triclinic Sc2Se3Te in No. 1, (010) biaxial strain, ε = -1.5% / DFT-HSE06 / calculated lowest direct bandgap 1.168 eV
monoclinic Br2ClHRb4 in No. 10, under uniaxial strain of -3% in the [001] direction / DFT-HSE06 / calculated lowest direct bandgap 4.719 eV / strain energy E_s 1.646 meV atom⁻¹ / uniaxial stress (tension positive) -0.453 GPa
tetragonal AsCuN2 in No. 122 / DFT-HSE06 / calculated lowest direct bandgap 1.664 eV
orthorhombic PSbSiZn in No. 24 / DFT-PBEsol / calculated lowest direct bandgap 0.370 eV